DFT results

Compound  Symmetry  Case  experimental value  Method  WF [eV]
MgW  Cmmm, #65  (100) slab, 8.4-Å-thick slab  -  GGA-PBE  3.60
AlCuNi  P3m1, #156  (11-20) slab, 6.6-Å-thick slab  -  GGA-PBE  4.18
MgO2Zn  -  (001)-oriented film, about 11 Å thick, with copper in place of the outermost zinc  -  GGA-PBEsol  4.76
LiNiOS  P3m1, #156  (11-20) slab, 6.0-Å-thick slab  -  BLYP  4.82
InSbTe3  R3m, #160  nanosheet, 2 monolayers  -  PBE+D3(BJ)  5.08
orthorhombic CuO2Sr  -  (001) slab, 6.0-Å-thick slab  -  GGA-PBEsol  3.49
inverse Heusler Mn2RuSi  F-43m  (110) surface, 4.0 Å film  -  r²SCAN  4.36
B31 nickel monosilicide  -  (001) slab, 11.0-Å-thick slab  NiSi (Pnma): work function = 4.82 eV  r2SCAN+rVV10  4.54
RuSi3W2Zr3  Amm2, #38  (010) slab, 18.3-Å-thick slab  -  r²SCAN  3.90
TiCo6Ge6  P6/mmm  (10-11) surface, 11.4 Å film  -  r²SCAN  4.93
AlRh3  P6_3/mmc, #194  (0001) slab, 6.5-Å-thick slab  -  BLYP  4.51
GeIrNb  Pnma, #62  (010) slab, 3.9-Å-thick slab  -  GGA-PBE  4.56
N3Ti2V  I4/mmm, #139  (001) slab, 6.3-Å-thick slab  -  r²SCAN  2.89
HfSe4Sn  -  nanosheet  -  GGA-PBE  5.81
VNiP  F-43m  (110) surface, 5.7 Å film  -  GGA-PBEsol  4.63
rock-salt titanium nitride  -  (001) slab, 10.6-Å-thick slab  TiN (Fm-3m): work function = 3.9 eV (device electrode)  GGA-PBEsol  3.01